Computed values

At the r2SCAN+rVV10 level, the reaction 2 C8H17S* → C16H34S* + S* at a full inhibitor layer of 1-octanethiol (bound by OctSH → C8H17S* + ½ H2; 5.6 per nm²) on clean (100)-oriented TiN surface (1.78 nm² cell) (remark: this method missed its lab check on layers' densities and losses; other bonds change too; the products may lie far above their lowest places) shows a ΔE_rxn to the adsorbed products of 0.89 eV.
At the rev-vdW-DF2//r2SCAN+rVV10 level, the reaction Si3H8 → Si2H5* + SiH3* on bare Ge(100), with buckled dimers (p(2×2)) (1.28 nm² cell) (remark: not checked against measurements) shows a ΔE_rxn (separated reactants → adsorbed products) of -1.79 eV.
According to HSE06-D3(BJ)//r2SCAN+rVV10, the reaction Hf(NO3)4 → Hf(NO3)3* + NO3* at a full inhibitor layer of aniline (bound by aniline + OH* → C6H6N* + H2O; 4.2 per nm²) on amorphous HfO₂ surface bearing 6.7 OH groups per nm² (1.19 nm² cell) (remark: not checked against measurements; one patch of a glass that a learned potential made; other bonds change too) has a ΔE_rxn (separated reactants → adsorbed products) of 1.69 eV.
At the optB88-vdW//r2SCAN+rVV10 level, the reaction MoCl5 → MoCl4* + Cl* at a full inhibitor layer of (dimethylamino)trimethylsilane (bound by SiMe3(NMe2) → SiC5H14N* + ½ H2; 2.0 per nm²) on bare Rh(111) (0.99 nm² cell) (remark: not checked against measurements; its electronic state is in doubt; r2SCAN+rVV10's magnetism here may be an artefact; the inhibitors move aside, over an unknown barrier) shows a ΔE_rxn (separated reactants → adsorbed products) of -3.05 eV.
At the rev-vdW-DF2//r2SCAN+rVV10 level, the reaction C2H5S2* → C2H5S* + S* at a full inhibitor layer of 1,2-ethanedithiol (bound by ethanedithiol → C2H5S2* + ½ H2; 6.1 per nm²) on bare Cu(111) slab (1.48 nm² cell) (remark: r2SCAN+rVV10 missed its lab check on layers' densities and losses; the products may lie far above their lowest places) shows a ΔE_rxn to the adsorbed products of 0.68 eV.
According to optB88-vdW//r2SCAN+rVV10, the reaction Ru(CO)3(tmm·H)* + H2 → Ru(CO)2(tmm·H)(H2)* + CO on amorphous MoO3 with 4.1 OH per nm² (a model of molybdenum's native oxide), carrying the product of O-H* + Ru(tmm)(CO)3 → O-Ru(CO)3(tmm·H)* (1.46 nm² cell) (remark: not checked against measurements; one patch of a glass that a learned potential made) has a ΔE_rxn (separated reactants → adsorbed products) of 0.80 eV, a ΔEr for non-interacting reactants going to non-interacting products of 1.08 eV and an energy cost of desorbing the volatile by-product of 0.28 eV.
At the rev-vdW-DF2//r2SCAN+rVV10 level, the reaction MoOF4 → MoOF3* + F* at a full inhibitor layer of acetic acid (bound by AcOH → C2H3O* + O* + ½ H2; 3.9 per nm²) on bare Mo(110) slab (1.54 nm² cell) (remark: not checked against measurements) shows a ΔE_rxn (separated reactants → adsorbed products) of -1.15 eV.
At the optB88-vdW//r2SCAN+rVV10 level, the reaction Mo(NMe2)4 → C8H23MoN4* + H* (by C-H scission; Mo(NMe2)4 = tetrakis(dimethylamido)molybdenum) at a full inhibitor layer of aniline (bound by aniline → C6H6N* + ½ H2; 2.7 per nm²), less one molecule per cell, on bare W(110) slab (1.48 nm² cell) (remark: not checked against measurements) shows a ΔE_rxn (separated reactants → adsorbed products) of -1.50 eV.
According to optB88-vdW//r2SCAN+rVV10, the reaction C8H17S* → C8H17* + S* at a full inhibitor layer of 1-octanethiol (bound by OctSH → C8H17S* + ½ H2; 5.7 per nm²) on bare Ru(0001) slab (1.57 nm² cell) (remark: r2SCAN+rVV10 missed its lab check on layers' densities and losses; the products may lie far above their lowest places) has a ΔE_rxn to the adsorbed products of 0.37 eV.
At the ωB97M-V//r2SCAN+rVV10 level, the reaction Co(C5H5)(CO)* + H2 → CoH(C5H5)(CO)* + H* (with that H on an atom that held the fragment) on amorphous Si3N4 with 4.3 NH2 and 4.3 NH per nm², carrying the product of CoCp(CO)2 → Co(C5H5)(CO)* + CO (1.16 nm² cell) (remark: not checked against measurements; its edge-sharing tetrahedra may be unusually reactive; one patch of a glass that a learned potential made; other bonds change too; the path runs on past a lower product; the precursor's own reaction is doubtful; the slab has a lower form) shows a ΔE_rxn (separated reactants → adsorbed products) of 0.43 eV.
According to HSE06-D3(BJ)//r2SCAN+rVV10, the reaction MoCl5 → MoCl4* + Cl* at a full inhibitor layer of octylphosphonic acid (bound by OctPO3H2 → OctPO3H2*; 4.5 per nm²), less one molecule per cell, on amorphous Al₂O₃ surface bearing 7.2 OH groups per nm² (1.11 nm² cell) (remark: not checked against measurements; a product has no bond to the surface, and might desorb; a surface atom is drawn up, over an unknown barrier; one patch of a glass that a learned potential made; the reference layer relaxed to a lower form; the slab has a lower form) has a ΔE_rxn (separated reactants → adsorbed products) of -1.40 eV.
At the optB88-vdW//r2SCAN+rVV10 level, the reaction Ge-H* + Si3H8 → Ge-SiH(SiH3)2* + H2 on dimerized (100) face of Si₀.₅Ge₀.₅ (2×1 reconstruction, every dimer atom singly H-terminated) (1.22 nm² cell) (remark: not checked against measurements; one random arrangement of the alloy) shows a ΔE_rxn (separated reactants → adsorbed products) of -0.85 eV, a ΔEr for non-interacting reactants going to non-interacting products of -0.76 eV and an energy cost of desorbing the volatile by-product of 0.09 eV.
According to optB88-vdW//r2SCAN+rVV10, the reaction C2H3O2* → C2H2O + HO* at a full inhibitor layer of acetic acid (bound by AcOH → C2H3O2* + ½ H2; 7.2 per nm²) on bare Pt(111) slab (1.67 nm² cell) (remark: r2SCAN+rVV10 missed its lab check on layers' densities and losses; other bonds change too; the products may lie far above their lowest places) has a ΔE_rxn to the adsorbed products of 1.78 eV.
At the HSE06-D3(BJ)//r2SCAN+rVV10 level, the reaction MoCl3(μ-O)* + H2 → MoHCl2(μ-O)* + HCl on Si(100)-(2×1), with one H on each dimer atom, carrying the product of MoOCl4 → MoOCl3* + Cl* (opening one of the surface's Si-Si bonds) (1.18 nm² cell) (remark: not checked against measurements; other bonds change too; the precursor's own reaction is doubtful) shows a ΔE_rxn (separated reactants → adsorbed products) of 0.53 eV and an energy cost of desorbing the volatile by-product of 0.34 eV.
At the HSE06-D3(BJ)//r2SCAN+rVV10 level, the reaction [C6H6O3P]* + Ru(tmm)(CO)3 → [C6H6O3P]Ru(tmm)(CO)2* + CO (Ru(tmm)(CO)3 = tricarbonyl(trimethylenemethane)ruthenium) at a full inhibitor layer of phenylphosphonic acid (bound by PhPO3H2 + OH* → PC6H6O3* + H2O; 3.4 per nm²) on amorphous SiO₂ surface bearing 4.1 OH groups per nm² (1.45 nm² cell) (remark: not checked against measurements; one patch of a glass that a learned potential made; the slab has a lower form) shows a ΔE_rxn (separated reactants → adsorbed products) of 0.89 eV and a ΔEr for non-interacting reactants going to non-interacting products of 1.05 eV.
At the rev-vdW-DF2//r2SCAN+rVV10 level, the reaction C4H9S* → C4H9* + S* at a full inhibitor layer of butanethiol (bound by BuSH + OH* → C4H9S* + H2O; 3.8 per nm²) on disordered RuO₂ on Ru(0001) with an OH density of 3.8 nm⁻² (ruthenium native-oxide model) (1.57 nm² cell) (remark: r2SCAN+rVV10 missed its lab check on layers' densities and losses; a structure isn't fully relaxed; its electronic state is in doubt; one patch of a glass that a learned potential made; the products may lie far above their lowest places) shows a ΔE_rxn to the adsorbed products of 1.32 eV.